NdLu3Ti4O14 (space group #155) was studied in DFT (PBEsol), where its density equals 7.01 g/cm³ and its energy relative to the most stable decomposition products equals 28 meV per atom.
HgGa2Te2 (space group #187) was studied in r²SCAN+rVV10, where its bulk modulus B equals 22 GPa.
Within r2SCAN meta-GGA, Ca4LaBiTa2O12 (space group P1) is found to have a bulk modulus B of 129 GPa.
Within Boltzmann equation in r²SCAN, Al2S3 (space group #44) (temperature: 300) is found to have an isotropic average of the lattice thermal conductivity at 300 K at the r2SCAN level of 18.4 W m⁻¹ K⁻¹, a lowest principal lattice thermal conductivity at 300 K from the phonon Boltzmann equation with r2SCAN force constants of 12.01 W m⁻¹ K⁻¹, a κL,max/κL,min at 300 K (r2SCAN, BTE) of 2.39, a r2SCAN BTE mode-averaged phonon linewidth normalized by frequency at 300 K of 0.72 % and a coherence fraction κC/(κP + κC) at 300 K from r2SCAN BTE calculations of 0.50 %.
Within r2SCAN meta-GGA, CuBS2 (space group #122) is found to have a formation enthalpy of -0.45 eV/atom.
Within r²SCANh, of the electrons alone, at long wavelengths, Bi2Ti2O7 (space group #144) is found to have a refractive index of 2.441 and a Δn of 0.004.
Within r²SCAN+rVV10, Sc2SnTe (space group R-3m) is found to have a density of 5.48 g/cm³, an energy relative to the most stable decomposition products of 41 meV per atom, a cohesive energy of the solid of 4.63 eV/atom and a N(EF) of 0.19 per eV per atom.
Within r2SCAN meta-GGA, LiVS2 (space group P31m) is found to have a bulk modulus B of 68 GPa.
The (010) surface of Hg2WO4 (space group C2/c) was studied in r2SCAN meta-GGA, where its surface energy per unit area equals 0.23 J m⁻².
Within r2SCAN meta-GGA, LiCaBr3Cl2 (space group Pnma) is found to have a formation enthalpy of -1.62 eV/atom.
Within r2SCAN meta-GGA, YAgO2 (space group #194) is found to have a rigidity modulus of 31 GPa and a Young's modulus of 84 GPa.
Within Boltzmann equation in r²SCAN, ScInN2 (space group #187) (temperature: 300) is found to have an average lattice thermal conductivity at 300 K from the Boltzmann transport equation with r2SCAN of 30.61 W m⁻¹ K⁻¹, a lowest principal lattice thermal conductivity at 300 K from the phonon Boltzmann equation with r2SCAN force constants of 26.97 W m⁻¹ K⁻¹, a κL,max/κL,min at 300 K (r2SCAN, BTE) of 1.40, a mean relative phonon linewidth at 300 K (r2SCAN) of 2.0 % and a coherence fraction κC/(κP + κC) at 300 K from r2SCAN BTE calculations of 0.57 %.